First-principles data

DFT (r2SCAN) predicts that BaMg2Tl2 in I4/mmm, No. 139 has a D(EF) of 0.45 per eV per atom.
DFT (r2SCAN) predicts that Mg14ZrCu in Amm2 has a D(EF) of 0.40 per eV per atom.
DFT (r2SCAN) predicts that Hf2CuSi in P21/m has a D(EF) of 0.72 per eV per atom.
DFT (r2SCAN) gives AgAu12Zn3 in P4/mmm, No. 123 a D(EF) of 0.30 per eV per atom.
DFT (r2SCAN) gives PdSc2 in Fd-3m, No. 227 a D(EF) of 0.73 per eV per atom.
DFT (r2SCAN) gives Al6CrLi in P4/mmm, No. 123 a D(EF) of 0.22 per eV per atom.
DFT (r2SCAN) predicts that Hf2NiSi in P21/m, No. 11 has a D(EF) of 0.62 per eV per atom.
r²SCAN+rVV10 gives SrLaRh in R-3m a D(EF) of 0.46 per eV per atom.
r²SCAN+rVV10 gives Ba4Cu in Cmce, No. 64 a D(EF) of 0.81 per eV per atom.
DFT (r2SCAN) gives MgPtSc in Pnma, No. 62 a D(EF) of 0.48 per eV per atom.
DFT (r2SCAN) predicts that HfNiRhZr in F-43m, No. 216 has a D(EF) of 0.86 per eV per atom.
DFT (r2SCAN) predicts that In2Li2MgPd2 in R-3m, No. 166 has a D(EF) of 0.28 per eV per atom.